DFT (r2SCAN) run on ScAuIn (space group P63/mmc) finished: plasma frequency = 5.31 eV, rms electron group velocity at EF = 6.91 ×10⁵ m/s, ρλ = 12.6 ×10⁻¹⁶ Ω m², plasma frequency along the direction where it is lowest = 4.64 eV, Drude plasma energy (maximum over directions) = 6.44 eV, ρλ product along the best axis = 8.72 ×10⁻¹⁶ Ω m²
DFT (r2SCAN) run on In5Sb (space group P-62m) finished: plasma frequency = 7.92 eV, rms electron group velocity at EF = 11.3 ×10⁵ m/s, ρλ = 9.18 ×10⁻¹⁶ Ω m², plasma frequency along the direction where it is lowest = 7.91 eV, Drude plasma energy (maximum over directions) = 7.92 eV, ρλ product along the best axis = 9.05 ×10⁻¹⁶ Ω m²
DFT (r2SCAN) run on NbNi4As2 (space group P42/mnm) finished: plasma frequency = 2.54 eV, rms electron group velocity at EF = 2.03 ×10⁵ m/s, ρλ = 17.1 ×10⁻¹⁶ Ω m², plasma frequency along the direction where it is lowest = 2.37 eV, Drude plasma energy (maximum over directions) = 2.85 eV, ρλ product along the best axis = 13.4 ×10⁻¹⁶ Ω m²
DFT (r2SCAN) run on La2NiAu2 (space group C2/m) finished: plasma frequency = 3.17 eV, rms electron group velocity at EF = 4.16 ×10⁵ m/s, ρλ = 21.5 ×10⁻¹⁶ Ω m², plasma frequency along the direction where it is lowest = 2.65 eV, Drude plasma energy (maximum over directions) = 3.65 eV, ρλ product along the best axis = 16.2 ×10⁻¹⁶ Ω m²